First-principles data

- 0.5 ML O(3-fold hollow)/Mo(110)-(2×1), surface Mo atom (bonded to O and 10 Mo, and to S of the adsorbate; 1.1 Å below the adsorbate-free surface's top heavy atom) beside reacted HexSH (split into C6H13S (on Mo) and H (on Mo)), at a coverage of 0.89/nm²: r²SCAN+rVV10 (remark: other products may be lower) Mo-O bond distance 2.08 angstrom, minimum Mo–Mo bond length 2.66 angstrom, length of the longest molybdenum–molybdenum bond 3.18 angstrom, interatomic distance of the Mo-S bond (substrate to adsorbate) 2.39 angstrom
- Ti(HN(CH3)2)(NH) adsorbed on N/Ti-terminated TiN(100): optB88-vdW//rev-vdW-DF2 (remark: the same calculation in rev-vdW-DF2 missed its lab check) formation energy (reference phases: Ti(s), CH₄(g), NH₃(g), H₂(g)) 0.87 eV
- bare (101)-oriented anatase TiO₂ substrate, ordered monolayer of the thiol C4H10S (R-SH → RS* + H*, R = butyl, H* on a surface anion), Γ = 2.58 molecules nm⁻², 1/cell: optB88-vdW on rev-vdW-DF2 geometries (remark: not checked against measurements; protons moved, so the layer isn't quite the equation's product) monolayer formation energy per molecule from the uncoated substrate and the vapor (negative values favorable) -1.32 eV
- (101̄4) facet of NiCl₂, top Ni atom (originally bonded to 5 Cl) carrying 1 dmae (the surface has 1 Cl fewer; dmae = 2-dimethylaminoethoxide), surface unit cell of 1.44 nm²: r²SCAN+rVV10 atomic charge of Ni from Bader analysis 1.15 e, total Bader charge on the ligands -0.46 e, outward movement of the Ni atom 0.22 angstrom, minimum Ni-surface bond length 2.35 angstrom, number of bonds anchoring the nickel atom to the surface that remain 4
- ZnO (wurtzite), (0001) film, equibiaxial strain +3% (tensile positive): PBEsol (remark: not checked against measurements) thickness-extensional coupling factor squared, k_t² 15.1 %
- monoclinic Ga₂O₃, Si–vacancy complex (Si_Ga–V_Ga), charge -1, spin 1/2, on the Ga site with 4 O at a mean 1.84 Å and the Ga site with 4 O at a mean 1.84 Å, about Cs symmetry, nucleus: O with 3 Ga at 2.01 to 2.07 Å, with the most spin: DD-PBE0 on HSE06 geometries (remark: this charge is never the stable one) isotropic hyperfine interaction with the oxygen-17 nucleus -52.2 MHz, anisotropic ¹⁷O hyperfine coupling constant b (A∥ = a + 2b) -129 MHz, e²qQ/h for ¹⁷O -14.2 MHz, Voronoi atomic spin population ρ 0.866 electrons
- regular O atom near the a-HfO₂/a-In₃GaZn₂O₈ interface, 3.4 Å into the amorphous HfO2 from interface 2, total charge +1, reaction: O-H → H on another O, sought towards the channel's middle: r²SCAN + harmonic transition-state theory (remark: one path at one site in one model; the products have a lower arrangement; only H's modes are counted; no tunnelling; not checked against measurements) hydrogen/deuterium rate ratio of the back reaction at 125 °C 3.4, hydrogen/deuterium rate ratio of the back reaction at 400 °C 2.3
- reaction N2H4* → 2 NH2* on Ir(111) precovered with 1.2 (MeCp) per nm², 1.61 nm² surface supercell: harmonic transition-state theory on rev-vdW-DF2 (remark: this method missed its lab check on clean surfaces' barriers; any barrier to entering the layer is left out) base-10 logarithm of the reaction probability per incident gas molecule at 300 °C, if not blocked by the layer 0.0